{"formula": "monoclinic RaHf(PO4)2", "sg": "No. 12", "xc": "r2SCAN shifted to the HSE06 gap", "absorption threshold for vertical transitions at α = 1 μm⁻¹ [eV]": 6.88, "calculated energy difference ΔE (absorption onset minus band gap) [eV]": 0.15, "absorption threshold for vertical transitions at α = 10 μm⁻¹ [eV]": 7.35, "linear absorption coefficient (direct transitions, 589 nm) [per μm]": 0.00, "photovoltaic efficiency limit of a 0.5 μm film from direct optical transitions [%]": 0.0}
{"formula": "triclinic C16H13N3O4S2", "sg": "No. 2", "xc": "r2SCAN+rVV10 shifted to the HSE06 gap", "absorption threshold for vertical transitions at α = 1 μm⁻¹ [eV]": 3.70, "calculated energy difference ΔE (absorption onset minus band gap) [eV]": 0.02, "absorption threshold for vertical transitions at α = 10 μm⁻¹ [eV]": 3.96, "linear absorption coefficient (direct transitions, 589 nm) [per μm]": 0.00, "photovoltaic efficiency limit of a 0.5 μm film from direct optical transitions [%]": 0.5}
{"formula": "monoclinic SnCl4·3H2O", "sg": "No. 14", "xc": "r2SCAN+rVV10 shifted to the HSE06 gap", "absorption threshold for vertical transitions at α = 1 μm⁻¹ [eV]": 4.90, "calculated energy difference ΔE (absorption onset minus band gap) [eV]": 0.04, "absorption threshold for vertical transitions at α = 10 μm⁻¹ [eV]": 5.19, "linear absorption coefficient (direct transitions, 589 nm) [per μm]": 0.00, "photovoltaic efficiency limit of a 0.5 μm film from direct optical transitions [%]": 0.0}
{"formula": "triclinic K3Sb4O10(BO3)", "sg": "No. 2", "xc": "r2SCAN shifted to the HSE06 gap", "absorption threshold for vertical transitions at α = 1 μm⁻¹ [eV]": 4.74, "calculated energy difference ΔE (absorption onset minus band gap) [eV]": 0.78, "absorption threshold for vertical transitions at α = 10 μm⁻¹ [eV]": 5.41, "linear absorption coefficient (direct transitions, 589 nm) [per μm]": 0.00, "photovoltaic efficiency limit of a 0.5 μm film from direct optical transitions [%]": 0.0}
{"formula": "tetragonal Ca(PF6)2", "sg": "No. 115", "xc": "r2SCAN+rVV10 shifted to the HSE06 gap", "absorption threshold for vertical transitions at α = 1 μm⁻¹ [eV]": 10.94, "calculated energy difference ΔE (absorption onset minus band gap) [eV]": 0.60, "absorption threshold for vertical transitions at α = 10 μm⁻¹ [eV]": 11.32, "linear absorption coefficient (direct transitions, 589 nm) [per μm]": 0.00, "photovoltaic efficiency limit of a 0.5 μm film from direct optical transitions [%]": 0.0}
{"formula": "Ca3Cd3CoO8", "sg": "R-3m", "xc": "r2SCAN+U shifted to the HSE06 gap", "absorption threshold for vertical transitions at α = 1 μm⁻¹ [eV]": 3.10, "calculated energy difference ΔE (absorption onset minus band gap) [eV]": 0.47, "absorption threshold for vertical transitions at α = 10 μm⁻¹ [eV]": 3.43, "linear absorption coefficient (direct transitions, 589 nm) [per μm]": 0.00, "photovoltaic efficiency limit of a 0.5 μm film from direct optical transitions [%]": 3.1}
{"formula": "hexagonal Nd3CuGeS7", "sg": "No. 173", "xc": "r2SCAN shifted to the HSE06 gap", "remark": "4f levels left out", "absorption threshold for vertical transitions at α = 1 μm⁻¹ [eV]": 3.04, "calculated energy difference ΔE (absorption onset minus band gap) [eV]": 0.45, "absorption threshold for vertical transitions at α = 10 μm⁻¹ [eV]": 3.41, "linear absorption coefficient (direct transitions, 589 nm) [per μm]": 0.00, "photovoltaic efficiency limit of a 0.5 μm film from direct optical transitions [%]": 4.0}
{"formula": "trigonal K3AgCo2Cl8", "sg": "No. 164", "xc": "r2SCAN+U+rVV10 shifted to the HSE06 gap", "absorption threshold for vertical transitions at α = 1 μm⁻¹ [eV]": 4.34, "calculated energy difference ΔE (absorption onset minus band gap) [eV]": 0.38, "absorption threshold for vertical transitions at α = 10 μm⁻¹ [eV]": 4.65, "linear absorption coefficient (direct transitions, 589 nm) [per μm]": 0.00, "photovoltaic efficiency limit of a 0.5 μm film from direct optical transitions [%]": 0.0}
{"formula": "orthorhombic K4HCl3", "sg": "No. 65", "xc": "r2SCAN+rVV10 shifted to the HSE06 gap", "absorption threshold for vertical transitions at α = 1 μm⁻¹ [eV]": 5.31, "calculated energy difference ΔE (absorption onset minus band gap) [eV]": 0.19, "absorption threshold for vertical transitions at α = 10 μm⁻¹ [eV]": 5.46, "linear absorption coefficient (direct transitions, 589 nm) [per μm]": 0.00, "photovoltaic efficiency limit of a 0.5 μm film from direct optical transitions [%]": 0.0}
{"formula": "monoclinic RbZnPO4", "sg": "No. 4", "xc": "r2SCAN shifted to the HSE06 gap", "absorption threshold for vertical transitions at α = 1 μm⁻¹ [eV]": 6.67, "calculated energy difference ΔE (absorption onset minus band gap) [eV]": 0.96, "absorption threshold for vertical transitions at α = 10 μm⁻¹ [eV]": 7.46, "linear absorption coefficient (direct transitions, 589 nm) [per μm]": 0.00, "photovoltaic efficiency limit of a 0.5 μm film from direct optical transitions [%]": 0.0}
{"formula": "Na2CdNiCl6", "sg": "R3", "xc": "r2SCAN+U shifted to the HSE06 gap", "absorption threshold for vertical transitions at α = 1 μm⁻¹ [eV]": 4.30, "calculated energy difference ΔE (absorption onset minus band gap) [eV]": 0.07, "absorption threshold for vertical transitions at α = 10 μm⁻¹ [eV]": 4.47, "linear absorption coefficient (direct transitions, 589 nm) [per μm]": 0.00, "photovoltaic efficiency limit of a 0.5 μm film from direct optical transitions [%]": 0.0}
{"formula": "NaAtO2F2", "sg": "Cmcm", "xc": "r2SCAN shifted to the HSE06 gap", "absorption threshold for vertical transitions at α = 1 μm⁻¹ [eV]": 5.73, "calculated energy difference ΔE (absorption onset minus band gap) [eV]": 0.60, "absorption threshold for vertical transitions at α = 10 μm⁻¹ [eV]": 5.86, "linear absorption coefficient (direct transitions, 589 nm) [per μm]": 0.00, "photovoltaic efficiency limit of a 0.5 μm film from direct optical transitions [%]": 0.0}
{"formula": "YMo2SbO9", "sg": "C2/c", "xc": "r2SCAN shifted to the HSE06 gap", "absorption threshold for vertical transitions at α = 1 μm⁻¹ [eV]": 4.34, "calculated energy difference ΔE (absorption onset minus band gap) [eV]": 0.12, "absorption threshold for vertical transitions at α = 10 μm⁻¹ [eV]": 4.57, "linear absorption coefficient (direct transitions, 589 nm) [per μm]": 0.00, "photovoltaic efficiency limit of a 0.5 μm film from direct optical transitions [%]": 0.0}
{"formula": "trigonal Cd3PCl3", "sg": "No. 164", "xc": "r2SCAN+rVV10 shifted to the HSE06 gap", "absorption threshold for vertical transitions at α = 1 μm⁻¹ [eV]": 3.17, "calculated energy difference ΔE (absorption onset minus band gap) [eV]": 0.25, "absorption threshold for vertical transitions at α = 10 μm⁻¹ [eV]": 4.22, "linear absorption coefficient (direct transitions, 589 nm) [per μm]": 0.00, "photovoltaic efficiency limit of a 0.5 μm film from direct optical transitions [%]": 2.8}
{"formula": "orthorhombic C6H2K2N2O4", "sg": "No. 62", "xc": "r2SCAN+rVV10 shifted to the HSE06 gap", "absorption threshold for vertical transitions at α = 1 μm⁻¹ [eV]": 4.03, "calculated energy difference ΔE (absorption onset minus band gap) [eV]": 0.20, "absorption threshold for vertical transitions at α = 10 μm⁻¹ [eV]": 5.26, "linear absorption coefficient (direct transitions, 589 nm) [per μm]": 0.00, "photovoltaic efficiency limit of a 0.5 μm film from direct optical transitions [%]": 0.0}
{"formula": "monoclinic NaTbSi2O6", "sg": "No. 14", "xc": "r2SCAN shifted to the HSE06 gap", "remark": "4f levels left out", "absorption threshold for vertical transitions at α = 1 μm⁻¹ [eV]": 6.94, "calculated energy difference ΔE (absorption onset minus band gap) [eV]": 0.43, "absorption threshold for vertical transitions at α = 10 μm⁻¹ [eV]": 8.13, "linear absorption coefficient (direct transitions, 589 nm) [per μm]": 0.00, "photovoltaic efficiency limit of a 0.5 μm film from direct optical transitions [%]": 0.0}
{"formula": "monoclinic CaMg5Se6", "sg": "No. 12", "xc": "r2SCAN shifted to the HSE06 gap", "absorption threshold for vertical transitions at α = 1 μm⁻¹ [eV]": 3.47, "calculated energy difference ΔE (absorption onset minus band gap) [eV]": 0.43, "absorption threshold for vertical transitions at α = 10 μm⁻¹ [eV]": 4.38, "linear absorption coefficient (direct transitions, 589 nm) [per μm]": 0.00, "photovoltaic efficiency limit of a 0.5 μm film from direct optical transitions [%]": 1.2}
{"formula": "KHg(CN)2I", "sg": "Cmcm", "xc": "r2SCAN+rVV10 shifted to the HSE06 gap", "absorption threshold for vertical transitions at α = 1 μm⁻¹ [eV]": 3.73, "calculated energy difference ΔE (absorption onset minus band gap) [eV]": 0.18, "absorption threshold for vertical transitions at α = 10 μm⁻¹ [eV]": 4.10, "linear absorption coefficient (direct transitions, 589 nm) [per μm]": 0.00, "photovoltaic efficiency limit of a 0.5 μm film from direct optical transitions [%]": 0.4}
{"formula": "LiCaYBr6", "sg": "P-31c", "xc": "r2SCAN+rVV10 shifted to the HSE06 gap", "absorption threshold for vertical transitions at α = 1 μm⁻¹ [eV]": 5.48, "calculated energy difference ΔE (absorption onset minus band gap) [eV]": 0.27, "absorption threshold for vertical transitions at α = 10 μm⁻¹ [eV]": 5.56, "linear absorption coefficient (direct transitions, 589 nm) [per μm]": 0.00, "photovoltaic efficiency limit of a 0.5 μm film from direct optical transitions [%]": 0.0}
{"formula": "ScSnNbO6", "sg": "P42nm", "xc": "r2SCAN shifted to the HSE06 gap", "absorption threshold for vertical transitions at α = 1 μm⁻¹ [eV]": 4.51, "calculated energy difference ΔE (absorption onset minus band gap) [eV]": 0.76, "absorption threshold for vertical transitions at α = 10 μm⁻¹ [eV]": 5.15, "linear absorption coefficient (direct transitions, 589 nm) [per μm]": 0.00, "photovoltaic efficiency limit of a 0.5 μm film from direct optical transitions [%]": 0.0}
{"formula": "CdVI4", "sg": "C2/m", "xc": "r2SCAN+U+rVV10 shifted to the HSE06 gap", "absorption threshold for vertical transitions at α = 1 μm⁻¹ [eV]": 3.09, "calculated energy difference ΔE (absorption onset minus band gap) [eV]": 0.36, "absorption threshold for vertical transitions at α = 10 μm⁻¹ [eV]": 3.80, "linear absorption coefficient (direct transitions, 589 nm) [per μm]": 0.00, "photovoltaic efficiency limit of a 0.5 μm film from direct optical transitions [%]": 3.2}
{"formula": "triclinic C18H20N2O4S2", "sg": "No. 2", "xc": "r2SCAN+rVV10 shifted to the HSE06 gap", "absorption threshold for vertical transitions at α = 1 μm⁻¹ [eV]": 4.12, "calculated energy difference ΔE (absorption onset minus band gap) [eV]": 0.18, "absorption threshold for vertical transitions at α = 10 μm⁻¹ [eV]": 4.13, "linear absorption coefficient (direct transitions, 589 nm) [per μm]": 0.00, "photovoltaic efficiency limit of a 0.5 μm film from direct optical transitions [%]": 0.0}
{"formula": "KPb2NpCl8", "sg": "P2/m", "xc": "r2SCAN+rVV10 shifted to the HSE06 gap", "absorption threshold for vertical transitions at α = 1 μm⁻¹ [eV]": 3.24, "calculated energy difference ΔE (absorption onset minus band gap) [eV]": 0.20, "absorption threshold for vertical transitions at α = 10 μm⁻¹ [eV]": 4.30, "linear absorption coefficient (direct transitions, 589 nm) [per μm]": 0.00, "photovoltaic efficiency limit of a 0.5 μm film from direct optical transitions [%]": 2.5}
{"formula": "trigonal RbK2Gd(AsO4)2", "sg": "No. 164", "xc": "r2SCAN shifted to the HSE06 gap", "absorption threshold for vertical transitions at α = 1 μm⁻¹ [eV]": 6.05, "calculated energy difference ΔE (absorption onset minus band gap) [eV]": 0.30, "absorption threshold for vertical transitions at α = 10 μm⁻¹ [eV]": 6.93, "linear absorption coefficient (direct transitions, 589 nm) [per μm]": 0.00, "photovoltaic efficiency limit of a 0.5 μm film from direct optical transitions [%]": 0.0}
{"formula": "triclinic C16H18N2O", "sg": "No. 2", "xc": "r2SCAN+rVV10 shifted to the HSE06 gap", "absorption threshold for vertical transitions at α = 1 μm⁻¹ [eV]": 3.76, "calculated energy difference ΔE (absorption onset minus band gap) [eV]": 0.00, "absorption threshold for vertical transitions at α = 10 μm⁻¹ [eV]": 4.52, "linear absorption coefficient (direct transitions, 589 nm) [per μm]": 0.00, "photovoltaic efficiency limit of a 0.5 μm film from direct optical transitions [%]": 0.3}
{"formula": "monoclinic TeOF2", "sg": "No. 4", "xc": "r2SCAN shifted to the HSE06 gap", "absorption threshold for vertical transitions at α = 1 μm⁻¹ [eV]": 5.78, "calculated energy difference ΔE (absorption onset minus band gap) [eV]": 0.01, "absorption threshold for vertical transitions at α = 10 μm⁻¹ [eV]": 6.10, "linear absorption coefficient (direct transitions, 589 nm) [per μm]": 0.00, "photovoltaic efficiency limit of a 0.5 μm film from direct optical transitions [%]": 0.0}
{"formula": "LiUO2(BO3)", "sg": "P21/c", "xc": "r2SCAN shifted to the HSE06 gap", "absorption threshold for vertical transitions at α = 1 μm⁻¹ [eV]": 4.04, "calculated energy difference ΔE (absorption onset minus band gap) [eV]": 0.08, "absorption threshold for vertical transitions at α = 10 μm⁻¹ [eV]": 4.11, "linear absorption coefficient (direct transitions, 589 nm) [per μm]": 0.00, "photovoltaic efficiency limit of a 0.5 μm film from direct optical transitions [%]": 0.0}
{"formula": "rhombohedral LiGa(CO3)2", "sg": "No. 148", "xc": "r2SCAN shifted to the HSE06 gap", "absorption threshold for vertical transitions at α = 1 μm⁻¹ [eV]": 6.68, "calculated energy difference ΔE (absorption onset minus band gap) [eV]": 0.81, "absorption threshold for vertical transitions at α = 10 μm⁻¹ [eV]": 7.03, "linear absorption coefficient (direct transitions, 589 nm) [per μm]": 0.00, "photovoltaic efficiency limit of a 0.5 μm film from direct optical transitions [%]": 0.0}
{"formula": "tetragonal CaC4O4", "sg": "No. 141", "xc": "r2SCAN shifted to the HSE06 gap", "absorption threshold for vertical transitions at α = 1 μm⁻¹ [eV]": 5.50, "calculated energy difference ΔE (absorption onset minus band gap) [eV]": 0.06, "absorption threshold for vertical transitions at α = 10 μm⁻¹ [eV]": 5.51, "linear absorption coefficient (direct transitions, 589 nm) [per μm]": 0.00, "photovoltaic efficiency limit of a 0.5 μm film from direct optical transitions [%]": 0.0}
{"formula": "monoclinic TlPb2InCl8", "sg": "No. 10", "xc": "r2SCAN+rVV10 shifted to the HSE06 gap", "absorption threshold for vertical transitions at α = 1 μm⁻¹ [eV]": 3.59, "calculated energy difference ΔE (absorption onset minus band gap) [eV]": 0.38, "absorption threshold for vertical transitions at α = 10 μm⁻¹ [eV]": 4.64, "linear absorption coefficient (direct transitions, 589 nm) [per μm]": 0.00, "photovoltaic efficiency limit of a 0.5 μm film from direct optical transitions [%]": 1.0}
{"formula": "triclinic Gd3NCl6", "sg": "No. 2", "xc": "r2SCAN shifted to the HSE06 gap", "absorption threshold for vertical transitions at α = 1 μm⁻¹ [eV]": 5.03, "calculated energy difference ΔE (absorption onset minus band gap) [eV]": 0.10, "absorption threshold for vertical transitions at α = 10 μm⁻¹ [eV]": 5.18, "linear absorption coefficient (direct transitions, 589 nm) [per μm]": 0.00, "photovoltaic efficiency limit of a 0.5 μm film from direct optical transitions [%]": 0.0}
{"formula": "monoclinic Y(SeO3)F", "sg": "No. 11", "xc": "r2SCAN shifted to the HSE06 gap", "absorption threshold for vertical transitions at α = 1 μm⁻¹ [eV]": 5.60, "calculated energy difference ΔE (absorption onset minus band gap) [eV]": 0.11, "absorption threshold for vertical transitions at α = 10 μm⁻¹ [eV]": 6.26, "linear absorption coefficient (direct transitions, 589 nm) [per μm]": 0.00, "photovoltaic efficiency limit of a 0.5 μm film from direct optical transitions [%]": 0.0}